First-principles data

We ran DFT (r2SCAN) on a neutral vacancy on the Nb sublattice (V<sub>Nb</sub>) in indium niobate [C2/m] and found that its vacancy-induced change in total magnetic moment is 1 Bohr magnetons.